Simulation summary

m-HfO2(-111) with surface hydroxyls present as bridging OH (2.3 nm⁻²) and terminal OH (2.3 nm⁻²), reaction Ru(tmm)(CO)3 → RuC7H6O3* (in which the surface's O-H bond parts; Ru(tmm)(CO)3 = tricarbonyl(trimethylenemethane)ruthenium), 1.31 nm² surface unit cell by r2SCAN+rVV10 -> newly formed C-O bond length in the product 1.33 Å